First-principles data

compound & symmetry & system & theory & remark & result \\
\hline
breaking of the Si–H bond in SiF$_3$-H by aqueous OH⁻ & - & associative attack at 1 molar etchant, with 3 more water molecules included explicitly & LC-ωPBE-D3(BJ)/SMD//B3LYP-D4 & this method missed its lab check; no saddle was found, so a constrained structure stands in for it & Gibbs energy of the first transition state relative to the separated reactants (Si-O forms and H transfer, 25 °C) 35.1 kJ/mol \\
gas-phase dissociative ionization e⁻ + SnCp(OH) → Sn(OH)⁺ + Cp + 2 e⁻ & - & - & B2GP-PLYP-D3(BJ)//ωB97X-D3(BJ) & not checked against measurements & thermochemical threshold energy at 0 K 9.48 eV \\
clean ruthenium (0001) surface & - & trimethylaluminium adsorbed on a full inhibitor layer of bis(dimethylamino)dimethylsilane (bound by SiMe2(NMe2)2 → SiC6H17N2* + ½ H2; 1.9 per nm²), A = 1.57 nm² per cell & r²SCAN+rVV10 & - & shortest distance from the molecule's Al to an inhibitor's N 2.08 Å; height of the precursor's Al above the undisturbed layer's top heavy atom 1.1 Å; net Bader charge of the adsorbed molecule -0.01 e \\
N-doped amorphous Ga-Zn-O (one N_O, Ga:Zn = 1:5) & - & Fermi level at the conduction band edge, reference states ½N$_2$ and ½O$_2$, oxygen site with original nearest neighbors Ga (1.82 Å) and Zn (1.96, 2.02, 2.38 Å) & r2SCAN & a learned potential made the glass; not checked against measurements, and a related check on crystals missed; a single hole may be bound too weakly; one site in one model & formation energy (charge 0) 4.32 eV \\
GB diffusion of O in bcc Mo (along the Σ5(310)[001] STGB) & - & - & RPBE & the same calculation in r2SCAN missed its lab check & migration barrier of the interstitial O (along [001]) 0.71 eV; migration barrier of the interstitial O (along [1-30]) 0.85 eV \\
α-cristobalite SiO2(101) with 4.9 single silanols per nm² & - & band of the bend of CH bonded to two C and Ru (mixed with the C-C stretch of CH bonded to two C and Ru; the 4th highest in wavenumber of 5 such; 2 modes per cell) at the reacting site after the step O-H* + RuCp2 → O-Ru(C5H5)* + CpH, 1.6 nm² cell & PBEsol & such values missed their lab check in r2SCAN+rVV10; the product may have lower forms & harmonic wavenumber (intensity-weighted mean) 967 cm-1 \\
the gas-phase dissociative ionization e⁻ + Sb(SiMe3) → Sb + SiMe3⁺ + 2 e⁻ & - & - & CCSD(T)//ωB97X-D3(BJ) & not checked against measurements & thermochemical threshold energy at 0 K 8.46 eV \\
Cu$_3$Sn & No. 194 & crystal structure from r2SCAN & r²SCAN + SOC + Boltzmann transport with a constant relaxation time & the same calculation in r2SCAN missed its lab check on Hall coefficients for a constant mean free path & ordinary weak-field Hall coefficient at 295 K (negative if electron-like) (field along a) 1.09 ×10⁻¹⁰ m³/C; ordinary weak-field Hall coefficient at 295 K (negative if electron-like) (field along c) 0.784 ×10⁻¹⁰ m³/C; ordinary weak-field Hall coefficient at 295 K (negative if electron-like) (averaged over directions) 0.990 ×10⁻¹⁰ m³/C \\